First-principles data

Crystal; System; Method; Remark; Result
Mo (110), bare; "MoO2Cl2 adsorbed on a full inhibitor layer of pyrrole (bound by pyrrole → C4H4N* + ½ H2; 4.6 per nm²), less one molecule per cell,, slab cell with a surface area of 1.54 nm²"; transition-state theory on optB88-vdW//r2SCAN+rVV10; "not checked against measurements; the inhibitors move aside, over an unknown barrier; with estimated vibrations"; "Arrhenius desorption activation energy of the intact molecule at 400 °C 3.89 eV; log10 k_des (k_des in s⁻¹) for desorption of the intact molecule at 250 °C -19.3; log10 k_des (k_des in s⁻¹) for desorption of the intact molecule at 400 °C -10.9; log10 k_des (k_des in s⁻¹) for desorption of the intact molecule at 550 °C -5.7"
amorphous HfO2 with 6.7 OH per nm²; "tetrakis(dimethylamido)hafnium adsorbed on a full inhibitor layer of 3-hexyne (bound by hexyne + H* → C6H11*; 2.5 per nm²), less one molecule per cell,, 1.19 nm² cell"; transition-state theory on HSE06-D3(BJ)//r2SCAN+rVV10; "not checked against measurements; one patch of a glass that a learned potential made; with estimated vibrations"; "Arrhenius desorption activation energy of the intact molecule at 250 °C 1.05 eV; log10 k_des (k_des in s⁻¹) for desorption of the intact molecule at 150 °C 6.6; log10 k_des (k_des in s⁻¹) for desorption of the intact molecule at 250 °C 9.0; log10 k_des (k_des in s⁻¹) for desorption of the intact molecule at 350 °C 10.6"
W (110), bare; "tetrakis(dimethylamido)hafnium adsorbed on a full inhibitor layer of (diethylamino)trimethylsilane (bound by SiMe3(NEt2) → SiC7H18N* + ½ H2; 2.0 per nm²), slab cell with a surface area of 1.48 nm²"; transition-state theory on optB88-vdW//r2SCAN+rVV10; "not checked against measurements; its electronic state is in doubt; with estimated vibrations"; "Arrhenius desorption activation energy of the intact molecule at 250 °C 0.91 eV; log10 k_des (k_des in s⁻¹) for desorption of the intact molecule at 150 °C 8.2; log10 k_des (k_des in s⁻¹) for desorption of the intact molecule at 250 °C 10.3; log10 k_des (k_des in s⁻¹) for desorption of the intact molecule at 350 °C 11.7"
a-Al₂O₃ with a surface OH coverage of 7.2 per nm²; "HfCl4 adsorbed on a full inhibitor layer of acetic acid (bound by AcOH + OH* → C2H3O2* + H2O; 5.4 per nm²), slab cell with a surface area of 1.11 nm²"; transition-state theory on optB88-vdW//r2SCAN+rVV10; "not checked against measurements; one patch of a glass that a learned potential made; the reference layer relaxed to a lower form; the slab has a lower form; with estimated vibrations"; "Arrhenius desorption activation energy of the intact molecule at 250 °C 1.66 eV; log10 k_des (k_des in s⁻¹) for desorption of the intact molecule at 150 °C -1.1; log10 k_des (k_des in s⁻¹) for desorption of the intact molecule at 250 °C 2.7; log10 k_des (k_des in s⁻¹) for desorption of the intact molecule at 350 °C 5.3"
methylated amorphous SiO2 (a model of SiOCH), with 2.8 Si-CH3 and 1.4 OH per nm², carrying the product of O-H* + RuCp2 → O-Ru(C5H5)* + CpH; H2 adsorbed, slab cell with a surface area of 1.45 nm²; transition-state theory on r2SCAN+rVV10; "not checked against measurements; one patch of a glass that a learned potential made; the slab may have a lower form"; "Arrhenius desorption activation energy of the intact molecule at 250 °C 0.40 eV; log10 of the pre-exponential factor for molecular desorption in s⁻¹ at 250 °C 15.3; log10 k_des (k_des in s⁻¹) for desorption of the intact molecule at 150 °C 10.5; log10 k_des (k_des in s⁻¹) for desorption of the intact molecule at 250 °C 11.5; log10 k_des (k_des in s⁻¹) for desorption of the intact molecule at 350 °C 12.1; log10 k_des (k_des in s⁻¹) for desorption of the intact molecule at 450 °C 12.5"
a-Si₃N₄ slab terminated by NH₂ (4.3 nm⁻²) and NH (4.3 nm⁻²); "MoO2Br2 adsorbed on a full inhibitor layer of acetylacetone (enol) (bound by Hacac + NH2* → C5H7O2* + NH3; 3.4 per nm²), slab cell with a surface area of 1.16 nm²"; transition-state theory on r2SCAN+rVV10; "not checked against measurements; one patch of a glass that a learned potential made; the slab has a lower form; with estimated vibrations"; "Arrhenius desorption activation energy of the intact molecule at 400 °C 0.96 eV; log10 of the pre-exponential factor for molecular desorption in s⁻¹ at 400 °C 17.2; log10 k_des (k_des in s⁻¹) for desorption of the intact molecule at 250 °C 7.9; log10 k_des (k_des in s⁻¹) for desorption of the intact molecule at 400 °C 10.0; log10 k_des (k_des in s⁻¹) for desorption of the intact molecule at 550 °C 11.3"
TiN(111), with a full layer of O in the places of the next N, and H on one O in three; (dimethylamino)trimethylsilane adsorbed, 0.93 nm² cell; transition-state theory on rev-vdW-DF2//r2SCAN+rVV10; not checked against measurements; "Arrhenius desorption activation energy of the intact molecule at 250 °C 1.06 eV; log10 k_des (k_des in s⁻¹) for desorption of the intact molecule at 150 °C 5.7; log10 k_des (k_des in s⁻¹) for desorption of the intact molecule at 250 °C 8.2; log10 k_des (k_des in s⁻¹) for desorption of the intact molecule at 350 °C 9.8; log10 k_des (k_des in s⁻¹) for desorption of the intact molecule at 450 °C 10.9"
Ru (0001), bare; "triethylaluminium adsorbed on a full inhibitor layer of aniline (bound by aniline → C6H6N* + ½ H2; 1.9 per nm²), less one molecule per cell,, slab cell with a surface area of 1.57 nm²"; transition-state theory on rev-vdW-DF2//r2SCAN+rVV10; "not checked against measurements; with estimated vibrations"; "Arrhenius desorption activation energy of the intact molecule at 250 °C 2.26 eV; log10 k_des (k_des in s⁻¹) for desorption of the intact molecule at 150 °C -7.1; log10 k_des (k_des in s⁻¹) for desorption of the intact molecule at 250 °C -1.9; log10 k_des (k_des in s⁻¹) for desorption of the intact molecule at 350 °C 1.6"
Cu (111), bare; "RuO4 adsorbed on a full inhibitor layer of iodoethane (bound by EtI → C2H5* + I*; 2.7 per nm²), less one molecule per cell,, slab cell with a surface area of 1.48 nm²"; transition-state theory on r2SCAN+rVV10; "not checked against measurements; with estimated vibrations"; "Arrhenius desorption activation energy of the intact molecule at 250 °C 3.73 eV; log10 of the pre-exponential factor for molecular desorption in s⁻¹ at 250 °C 17.0; log10 k_des (k_des in s⁻¹) for desorption of the intact molecule at 150 °C -27.4; log10 k_des (k_des in s⁻¹) for desorption of the intact molecule at 250 °C -18.9; log10 k_des (k_des in s⁻¹) for desorption of the intact molecule at 350 °C -13.2"
a-TiO₂ with a surface OH coverage of 4.1 per nm²; "MoO2Cl2 adsorbed on a full inhibitor layer of acetylacetone (enol) (bound by Hacac + OH* → C5H7O2* + H2O; 2.0 per nm²), less one molecule per cell,, slab cell with a surface area of 1.46 nm²"; transition-state theory on rev-vdW-DF2//r2SCAN+rVV10; "not checked against measurements; a better pose may have been missed; one patch of a glass that a learned potential made; with estimated vibrations"; "Arrhenius desorption activation energy of the intact molecule at 400 °C 0.88 eV; log10 k_des (k_des in s⁻¹) for desorption of the intact molecule at 250 °C 8.6; log10 k_des (k_des in s⁻¹) for desorption of the intact molecule at 400 °C 10.6; log10 k_des (k_des in s⁻¹) for desorption of the intact molecule at 550 °C 11.7"